compound, symmetry, system, theory, remark, result
dissociation of adsorbed RuO2 into adsorbed RuO and O on C-precovered Ru(0001) (3.9 C atoms per nm²), -, A = 1.02 nm², harmonic transition-state theory on r2SCAN+rVV10//rev-vdW-DF2, the same calculation in rev-vdW-DF2 missed its lab check on clean surfaces' barriers; the search may have missed a lower arrangement of the layer; any barrier to entering the layer is left out, "log10(s_r) at 300 °C, with s_r the reactive sticking coefficient without blocking by the layer 0.0"
bare (001)-oriented C54 TiSi2 compared to amorphous SiO2 having 4.1 OH sites per square nanometer, -, "initial uptake of tricarbonyl(trimethylenemethane)ruthenium after the inhibitor butanal (100 Pa; a layer with a one-molecule gap in each cell wherever it stays), partial pressure of the precursor: 10 Pa", transition-state theory on rev-vdW-DF2//r2SCAN+rVV10 (no better than guessing on published processes), "this method missed its lab check on sticking probabilities; first steps on ideal surfaces, not a film's selectivity; one patch of a glass that a learned potential made; the reference surface relaxed to a lower form; the slab has a lower form; this approach missed its lab check on selectivity; uptake on TiSi2(001) may be too low", log₁₀ of the uptake-rate ratio of TiSi2(001) to SiO2 at 150 °C -12.0
Si(001)-(2×1) with H on the surrounding sites and one subsurface P atom right under the reaction site, -, "reaction SiHCl3(g) → SiHCl2* + Cl* (dissociative adsorption) at the two atoms of one dimer (bare Si and bare Si), surface supercell of 2.36 nm²", transition-state theory on HSE06-D3(BJ)//r2SCAN+rVV10, r2SCAN+rVV10 missed its lab check on barriers, log10 of the reaction rate per free site in s⁻¹ from the gas at 1 Torr and 400 °C 2.4; log10 of the reaction rate per free site in s⁻¹ from the gas at 1 Torr and 600 °C 2.0; log10 of the reaction rate per free site in s⁻¹ from the gas at 1 Torr and 800 °C 1.9; log10 of the reaction rate per free site in s⁻¹ from the gas at 1 Torr and 1000 °C 1.8; log10 of the rate coefficient in s⁻¹ for crossing the barrier out of the adsorbed state at 400 °C 9.4; log10 of the rate coefficient in s⁻¹ for crossing the barrier out of the adsorbed state at 600 °C 9.8
amorphous SiO2 with 4.1 OH/nm², -, "band of the symmetric Si-O stretch of O bonded to C and Si (mixed with the skeletal bend at Si bonded to C and three O; Si-C stretch of CH2 bonded to C and Si; one mode per cell) at the reacting site after the step O-H* + Si(nPr)(OMe)3 → O-Si(nPr)(OMe)2* + MeOH, simulation cell of 1.5 nm²", GGA-PBEsol, "one small patch, and a learned potential made the glass; the product may have lower forms", average length of the bonds undergoing the stretching vibration 1.655 Å
wurtzite AlN co-doped with Zn (16.7% of cation sites) and Si (16.7% of cation sites), -, "(0001) monodomain film, in-plane biaxial strain +3%, a single quasi-random Al32Zn8Si8N48 configuration", DFT-LDA, the same calculation in r2SCAN+rVV10 missed its lab check, "clamped-film piezoelectric coefficient d33,f along the film normal 6.43 pm/V"
Ge-I, -, "substitutional vanadium dopant, defect conc. 1E20/cm3, q = -1, 2 unpaired e⁻, excl. free-carrier scattering", PBEsol (partly with r2SCAN force constants) + T-matrix and Boltzmann transport, "the same calculation in r2SCAN missed its lab check on dopants that give free carriers; leaves out scattering by the defect's spin or reorientation; from a small supercell, whose images affect the defect strongly; the host's gap nearly or wholly closes in this functional", defect contribution to the mean phonon scattering rate at 0.5 THz 0.13 ns⁻¹; defect contribution to the mean phonon scattering rate at 1 THz 3.0 ns⁻¹; defect contribution to the mean phonon scattering rate at 1.5 THz 59 ns⁻¹; defect contribution to the mean phonon scattering rate at 2 THz 120 ns⁻¹; defect contribution to the mean phonon scattering rate at 3 THz 63 ns⁻¹; defect contribution to the mean phonon scattering rate at 4 THz 4.9 ns⁻¹
amorphous InGaZnO4, -, "Zn atom (neighbours O at 1.95, 1.99, 2.05 and 2.13 Å; H at 1.69 Å; nearest metal Ga at 2.89 Å; 1.69 Å from the defect) at interstitial H (charge -1; as H on metal; nearest metals Zn at 1.7 Å, In at 1.8 Å, Ga at 2.9 Å, Zn at 3.0 Å and In at 3.2 Å)", r²SCAN, such values missed their lab check; a learned potential made the glass; usually not the lowest form at this charge; includes a lasting rearrangement of the glass, ⁶⁷Zn C_Q 15.8 MHz; η (EFG) 0.48
cubic Ta, Im-3m, "nitrogen atoms inserted at random interstitial positions, c = 6.0/100 per lattice site", GGA-PBEsol, -, typical d_NN(N–N) 4.15 Å; typical distance d(N–Ta) to the closest Ta atom 2.02 Å; typical d_NN(Ta–Ta) 2.77 Å
two CsCl-type IrAl(110) crystals separated by 7 atomic planes of rock-salt TaN(111) with Ta termination, -, "films in order from the bottom, supercell of 8/12/8 surface cells, strained ≤ 3.2% to match, close-packed rows of each film at 7° then 7° to those of the film below", PBEsol + Landauer transport, the same calculation in r2SCAN missed its lab check on sharp joins of pure metals; an idealized interface; a layer is distorted or partly rebuilt, RA 21.0 fΩ m²; mean electron reflectivity 86.7 %; areal Landauer conductance 0.04136 ×10¹⁵ S/m²
cubic Al1 Ru1, Pm-3m, "substitutional Ge on the Ru sublattice at an anti-phase boundary on (110), R = 1/2[1-11], after in-plane sliding away from the ideal structure", RPBE on r2SCAN geometries, not checked against measurements; the reference site may not be converged, "E_seg at the site nearest the fault plane, negative for binding -0.066 eV"
an O vacancy with added F near the interface of amorphous Al2O3 on amorphous InGaZn4O7, -, 0.2 Å into the amorphous Al2O3 from interface 1, r²SCAN, one site in one model; a nearby site is lower; a lower state of another sort isn't counted; a lower structure may be missing; not checked against measurements, "F dissociation energy to interstitial F 7.0 Å into a-InGaZn4O7, E_F at the VBM of a-InGaZn4O7 1.38 eV; energy to release F to an interstitial site 7.0 Å into amorphous InGaZn4O7, Fermi level at mid-gap of amorphous InGaZn4O7 1.38 eV; F binding energy relative to interstitial F 7.0 Å into a-InGaZn4O7, positive if bound, E_F at the CBM of a-InGaZn4O7 1.38 eV"
perovskite SrTiO3 with 1 La for Sr and 1 Al for Ti in 4 formula units, -, "lowest arrangement found, (001) film clamped to the lattice of SrMoO3, space group P1, pseudocubic axes a ≤ b, single domain at 0 K and fixed strain", GGA-PBEsol, "the same calculation in r2SCAN+rVV10 missed its lab check; for one orientation of the dopants; the cell is polar, so this may be a frozen ferroelectric's response; omits the quantum motion that keeps real SrTiO3 non-polar", avg. static dielectric constant κ 84.9; static ε_r perpendicular to the film surface 52.6; static dielectric constant ε_0 in the a direction 93.3; zero-frequency dielectric constant for E ∥ b 109; static permittivity ε_c 52.6
surface step Si2H6* + Cl* → SiH3SiH2* + HCl* on the (111) face of copper, -, -, rev-vdW-DF2, -, "Si–H distance in the transition state, breaking bond 2.08 Å; H-Cl separation at the saddle point for the nascent bond 1.50 Å; rigid-slab imaginary frequency at the first-order saddle point, given as a positive number 488 cm^-1; total net Bader charge of the adsorbed species in the TS geometry -0.17 e; E_ZPE(TS) − E_ZPE(IS) -0.12 eV"
amorphous ternary oxide containing indium and gallium in a mole ratio of 1 to 1, -, "Ga atom (bonded to 4 O; 2.95 Å from the defect) at an O vacancy holding two H (charge +2; as one H on metal and a hydroxyl; the missing O was bonded to 1 In and 2 Ga; nearest metals Ga at 1.6 Å, In at 2.1 Å, Ga at 2.7 Å, Ga at 3.0 Å and In at 3.2 Å)", HSE06 on r2SCAN geometries, such values missed their lab check; a learned potential made the glass, ⁷¹Ga quadrupole coupling C_Q (eQV_zz/h) 9.1 MHz
N2H4 adsorbate on a hydroxylated monoclinic ZrO2(-111) surface with a bridging OH coverage of 4.5 per nm², -, "non-dissociative adsorption, θ = 0.75 nm⁻²", RPBE-D3//r2SCAN+rVV10, not checked against measurements, binding energy to the surface (negative if bound) -1.23 eV
"intermediate in the aqueous cleavage of the Si-O bond of Si(OH)-O at a corner of the cube Si8O12, whose other corners bear H (a cluster model of SiO2) by HF2⁻", -, "3 further explicit waters, etchant at 1 mol/L, associative path; at this point: adduct", ωB97M-V/SMD//B3LYP-D4, -, WBI of the Si–O bond to the leaving group 0.69; intrinsic atomic orbital partial charge on the central silicon atom 1.89 e; IAO-derived partial atomic charge on the O being displaced -1.01 e; Wiberg bond index of the newly formed Si–F bond 0.33